Calculated properties

formula	space group	system	method	ionization potential (IP) [eV]	observed
SnGeO4	Pmn2_1, orthorhombic	(1 0 0) slab, d_slab = 6.2 Å	PBEsol+D3(BJ)	7.5	-
cesium indium selenide CsInSe3	P2_1/c, monoclinic	(1 0 0) slab, d_slab = 8.0 Å	r2SCAN+rVV10	4.9	-
cubic K3Sb	Fm-3m, cubic	(1 1 0) slab, d_slab = 17.4 Å	HSE06	3.0	K3Sb (phase not stated): ionisation energy 2.6 eV (film, effective photoemission threshold of photocathode)
hafnium zirconium sulfide Hf3ZrS8	P2/m, monoclinic	two-dimensional (2D) nanosheet, 1L	HSE06@PBE	6.9	-
zirconium tin sulfide ZrSnS4	-	two-dimensional (2D) nanosheet	LAK	7.1	-
B2NP	P3m1	(11-20) surface, 8.7 Å film	PBEsol	4.7	-
yttrium gallium oxide YGaO3	C2/m, monoclinic	(0 0 1) slab, d_slab = 18.1 Å	HSE06@PBE	7.9	-
ZnGa2S4	R-3m	sheet, 1 layer	revPBE+D3(BJ)	5.2	-
MgGeO3 ilmenite	-	(0001) slab, d_slab = 13.8 Å	LDA	6.0	-
SnGeSi4	P3m1	(11-20) surface, 8.1 Å film, hydrogen-capped	PBE	4.7	-
InGaZnO4	R3m	(11-20) surface, 4.9 Å film	r2SCAN	5.9	-
Bi2Sb2SeTe5	-	two-dimensional (2D) nanosheet	LDA	5.3	-
theta-Al2O3	C2/m, monoclinic	(1 0 0) slab, d_slab = 5.8 Å	WC	7.1	-
indium gallium oxide InGaO3	R-3, rhombohedral	(0001) slab, d_slab = 9.5 Å	PBE	6.3	-
SiGe	C2/c, monoclinic	(0 0 1) slab, H-passivated thin film, t = 7.2 Å	r2SCAN+rVV10	4.7	-
In2CTe	R3m, rhombohedral	(11-20) slab, d_slab = 8.0 Å	r2SCAN	5.0	-